Computed values

A (110) slab of Ti2HfCN2 [I4/mmm] (slab thickness = 6.6 Å) was studied in DFT-PBEsol, where its average distance from each atom to its closest neighbor equals 2.084 Å, its film thickness t from the outermost nuclear positions equals 4.585 Å and its minimum interatomic distance equals 1.991 Å. Within DFT-PBEsol, the (010) surface of Ta2WCN2 [Amm2] (9.2 Å film) (remark: doubtful: it includes the strain energy of another functional's geometry) is found to have a surface energy of 3.55 J/m². A neutral titanium vacancy (VTi) in tetragonal barium titanate (40-atom simulation cell) was studied in DFT (LDA), where its total spin moment per cell equals 3.908 μ_B and its largest single-site spin moment (m_max) equals 0.538 μ_B. LuScGa2O6 [P-3m1] was studied in DFT-PBEsol, where its density ρ equals 6.664 g/cc, its average distance from each atom to its closest neighbor equals 1.979 Å, its cell length a equals 3.352 Å, its unit cell dimension c equals 11.66 Å, its avg. distance from Lu to its 6 NNs equals 2.190 Å and its avg. distance from Sc to its 6 NNs equals 2.154 Å. YBi3Se4 [Pm-3m] was studied in MACE-MPA-0 (machine-learned potential), where its atomic volume equals 28.1 Å3/atom. A (11-20) slab of CdZnTe2 [P3m1] (slab thickness = 9.0 Å) was studied in HSE06@PBE, where its CBM depth below vacuum equals 3.47 eV. A (100) slab of SrSnP [P4/nmm] (slab thickness = 8.6 Å) was studied in DFT-PBEsol, where its near-Fermi-level density of states (DOS, window half-width ≈ 0.2 eV) equals 0.361 states/eV per atom. Within DFT (r2SCAN), AlIn3N4 [P-43m] is found to have a density ρ of 6.284 g/cc, an average distance from each atom to its closest neighbor of 2.008 Å, a cell length a of 4.834 Å, an avg. distance from Al to its 4 NNs of 1.917 Å and an avg. distance from In to its 4 NNs of 2.158 Å. Within DFT-PBEsol, neutral antisite silicon on the nickel sublattice (SiNi) in CoNiSi4 [P4/mmm] (24-atom supercell, referenced to the pure elements) is found to have a formation energy of 3.05 eV. Within DFT-PBEsol, a (0001) slab of alpha-quartz germanium dioxide [P3_221] (slab thickness = 7.5 Å) is found to have a valence band maximum below the vacuum level of 8.03 eV. A (010) slab of CoNiSi2 [Pmn2_1] (slab thickness = 15.4 Å) was studied in DFT (r2SCAN) (remark: doubtful: it includes the strain energy of another functional's geometry), where its surface energy equals 2.87 J/m². Within DFT-PBE, the (0001) surface of ReRu3 [P63/mmc] (6.5 Å film) is found to have a calculated bandgap energy of 0.00 eV.